Simulation summary

Task: estimate the DFT-HSE06 result for Cl₆CsInNa₂ (R3, #146).
Answer: calculated smallest direct gap 5.106 eV

Task: estimate the DFT-PBEsol result for BaSiF6 (Fm-3m) (+4.5% biaxial strain in the (001) plane, other dimensions held).
Answer: mean in-plane stress, positive in tension 3.952 GPa

Q: What does BEEF-vdW give for AgBr₃ (R3̄m, #166)?
A: The lowest optical phonon at the zone centre (negative if imaginary) is 43.55 cm⁻¹.

Task: estimate the HSE06+BSE result for BBaFO₃Zn (P6̄, #174) (+3% biaxial strain in the (11-20) plane).
Answer: refractive index at 589 nm with excitons 1.797

Task: estimate the GAM result for SSb₂Zn (R3m, #160).
Answer: electron effective mass 0.28 electron masses

Task: estimate the DFT-r2SCAN result for O₃RbTa (Pm3̄m, #221) (on the lattice of KTaO3).
Answer: calculated band gap 2.6 eV

Task: estimate the SCAN result for WRuSi2 (P-6m2).
Answer: volume 14 Å³ per atom

Q: What does PET-OMAD-S (machine-learned potential) give for CaLaS₂ (P4/mmm, #123)?
A: The elastic constant C44 is 23.53 GPa, the Poisson's ratio (Hill average) is 0.268, the longitudinal speed of sound in a polycrystal is 5.274 km/s, the transverse speed of sound in a polycrystal is 2.968 km/s and the elastic Debye temperature is 343.4 K.

Q: What does PET-MAD-S 1.6 (machine-learned potential) give for Cs4H3Br (Pmmm)?
A: The volume is 38 Å³ per atom.

Q: What does TM give for BiLaSbY (Cm, #8)?
A: The density of states within about 0.4 eV of the Fermi level is 0.181 states/eV per atom.

Task: estimate the PET-OMat-S (machine-learned potential) result for BaCaN₁₂ (Pm, #6).
Answer: shear modulus (Hill average) 11.53 GPa, Young's modulus (Hill average) 31.09 GPa, highest zone-centre vibration of the computed cell 2267 cm⁻¹, Poisson's ratio (Hill average) 0.348, longitudinal speed of sound in a polycrystal 4.294 km/s and transverse speed of sound in a polycrystal 2.073 km/s

Task: estimate the OFR2 result for AlB₈Ta₃ (P6/mmm, #191).
Answer: density of states within about 0.4 eV of the Fermi level 0.237 states/eV per atom

Task: estimate the WC result for K2SCl4 (I4/mmm).
Answer: formation energy -1.2 eV per atom

Q: What does DFT-r2SCAN give for Bi₂S₃ (R3̄c, #167) (-0.8% uniaxial strain along [0001])?
A: The lowest optical phonon at the zone centre (negative if imaginary) is 39.11 cm⁻¹.

Q: What does DFT (LDA) give for CuIn₄Ni (P4/mmm, #123) (at 6 GPa)?
A: The lowest optical phonon at the zone centre (negative if imaginary) is 88.23 cm⁻¹.

Task: estimate the PET-OMat-S (machine-learned potential) result for GaLa₂Si₂ (P4/mbm, #127).
Answer: bulk modulus 56 GPa